crystal; symmetry; theory; remark; excess enthalpy over a mechanical mixture of P-62m ScAuSn and P-62m ScAuZn [meV per atom]
Sc3Au3ZnSn2; Amm2; DFT-PBEsol; doubtful: the cell and its end members may not have kept one structure; -40.06